{"compound": "dissociation of adsorbed Al(C₂H₅)₂Cl into adsorbed Al(C₂H₅)Cl and C₂H₅ on the Al-terminated NiAl(100) surface", "method": "r2SCAN+rVV10//rev-vdW-DF2", "remark": "the same calculation in rev-vdW-DF2 missed its lab check", "activation barrier from the adsorbed reactant [eV]": 0.20, "energy of the transition state relative to the gas-phase reactant [eV]": -2.08}
{"compound": "the reaction CCCHCHCC* → CCHCHCC* + C* on Ir(100)", "method": "RPBE//rev-vdW-DF2", "activation barrier from the adsorbed reactant [eV]": 1.39}
{"compound": "reaction Rh(EtCp)(cod)* → Rh(cyclo[C(CHCH3)CHCHCHCH])(cod)* + H* on Rh(100)", "system": "cod: 1,5-cyclooctadiene", "method": "r2SCAN+rVV10//rev-vdW-DF2", "remark": "the same calculation in rev-vdW-DF2 missed its lab check; an adsorbed state has a lower form, perhaps behind a barrier", "activation barrier from the adsorbed reactant [eV]": 0.18}
{"compound": "the reaction SiH3CH2CHCH2* → CH2CHCH2* + SiH3* on Co/Si-terminated CoSi2(110)", "method": "r2SCAN+rVV10//rev-vdW-DF2", "remark": "the same calculation in rev-vdW-DF2 missed its lab check; the path may rise further; it probably has a faster way to split; only an estimate, as no saddle converged", "activation barrier from the adsorbed reactant [eV]": 0.89, "energy of the transition state relative to the gas-phase reactant [eV]": -0.65}
{"compound": "decomposition of adsorbed MoO(OH)I₂ to adsorbed MoOI₂ and adsorbed OH on the Mo(111) surface", "method": "rev-vdW-DF2", "remark": "this method missed its lab check", "activation barrier from the adsorbed reactant [eV]": 0.34}
{"compound": "elementary step HCHO* → HCO* + H* on the Ru(0001) surface precovered by 3.1 Me-amd nm⁻²", "system": "1.59 nm² cell, Me-amd: N,N'-dimethylacetamidinate", "method": "r2SCAN+rVV10//rev-vdW-DF2", "remark": "the same calculation in rev-vdW-DF2 missed its lab check on clean surfaces' barriers", "activation barrier from the adsorbed reactant [eV]": 0.09}
{"compound": "the reaction SiF2I* → SiF2* + I* on Si-terminated ZrSi2(021) (axes c < a < b)", "method": "r2SCAN+rVV10//rev-vdW-DF2", "remark": "the same calculation in rev-vdW-DF2 missed its lab check", "activation barrier from the adsorbed reactant [eV]": 0.43}
{"compound": "decomposition of SiH₂I₂* to SiHI₂* + H* over silicon-terminated NbSi₂(10-12) with preadsorbed chlorine (9.1 atoms/nm²)", "system": "cell cross-section 1.53 nm^2", "method": "rev-vdW-DF2", "remark": "this method missed its lab check on clean surfaces' barriers; the surface itself rearranges; the layer rearranges into a lower form than its reference; it may split as it lands; the layer has a lower arrangement that the search missed; counts from the reactant's rearranged layer; the top may be too high, as its layer is in a higher form than the reactant's; the search may have missed a lower arrangement of the layer; may include a further rebuilding of the surface", "activation barrier from the adsorbed reactant [eV]": 1.86}
{"compound": "the reaction CHCC* → CCC* + H* on Al/Ru-terminated RuAl(110)", "method": "optB88-vdW//rev-vdW-DF2", "remark": "the same calculation in rev-vdW-DF2 missed its lab check", "activation barrier from the adsorbed reactant [eV]": 0.98}
{"compound": "reaction Cu(P(CH3)3)(acac)* → Cu(P(CH3)3)* + acac* on Al-terminated θ-CuAl2(001) precovered with 5.5 CH3 per nm²", "system": "1.83 nm² cell, acac: acetylacetonate", "method": "r2SCAN+rVV10//rev-vdW-DF2", "remark": "the same calculation in rev-vdW-DF2 missed its lab check on clean surfaces' barriers; the surface itself rearranges; the layer rearranges into a higher form than its reference, and a lower one may exist; it may split as it lands; only an estimate, as no saddle converged", "activation barrier from the adsorbed reactant [eV]": 0.25}
{"compound": "the reaction AlH3(N(CH3)3)* → AlH2(N(CH3)3)* + H* on Al-terminated Al3Ti(110) precovered with 15.0 F per nm²", "system": "1.4 nm² cell", "method": "RPBE//rev-vdW-DF2", "remark": "the surface itself rearranges; the layer rearranges into a lower form than its reference; an adsorbed state may be short-lived; it may split as it lands; the layer has a lower arrangement that the search missed; the barrier may be far too high, as the path may not begin at the reactant's lowest pose; counts from the reactant's rearranged layer; the top may be too high, as its layer is in a higher form than the reactant's; may include a further rebuilding of the surface", "activation barrier from the adsorbed reactant [eV]": 1.52}
{"compound": "the reaction SiH2Cl2* → SiHCl2* + H* on Si-terminated Mo3Si(110) precovered with 14.8 F per nm²", "system": "1.35 nm² cell", "method": "RPBE//rev-vdW-DF2", "remark": "the surface itself rearranges; the layer rearranges into a lower form than its reference; it may split as it lands; the layer has a lower arrangement that the search missed; counts from the reactant's rearranged layer; may include a further rebuilding of the surface; the reactant is unbound in this method, so this means little", "activation barrier from the adsorbed reactant [eV]": 2.41}